Si-site P complexed with H in the vicinity of the Si(001)–HfO2 interface (0.4 Å into the Si from interface 1, the upper (001) face of Si against HfO2) was studied in HISS (remark: one site in one model; one charge is only metastable; the passivant doesn't stay bonded at the defect; includes a wider rearrangement of the stack; the same calculation in HSE06 missed its lab check), where its Fermi energy relative to the Si VBM at which charge states +1 and 0 are equally stable equals -0.19 eV, its Fermi energy relative to the Si VBM at which charge states 0 and -1 are equally stable equals 2.79 eV and its Fermi energy relative to the Si VBM at which charge states -1 and -2 are equally stable equals -0.81 eV.
Within PBEsol ΔSCF on r2SCAN+rVV10 geometries, an F atom (bonded to Ti of the surface; one of 2 alike) of reacted NF3 (split into NO (with O from the slab, with no bond to the surface) and 3 × F (on Ti)) on hydroxylated anatase TiO2(001), with 4.7 terminal OH per nm² (coverage 0.78 per nm²) (remark: its lab check passed, but had no case like this; the real surface's full reconstruction is left out; other products may be lower) is found to have a F 1s core ionization energy (relative to the vacuum level of the surface with no adsorbate, calibrated using one experimental peak) of 689.89 eV.